K3NbS4 (space group I-43m), same cell size and shape as Tl3NbS4 / WC / calculated band gap: 2.16 eV
TaMo4CN4 (space group P3m1) / HSE06 / calculated band gap: 0.00 eV
PdRh2 (space group P-3m1) / HSE06 / calculated band gap: 0.00 eV
PtTa2S4Se2 (space group C2/m) / vdW-DF-C09 / calculated band gap: 0.00 eV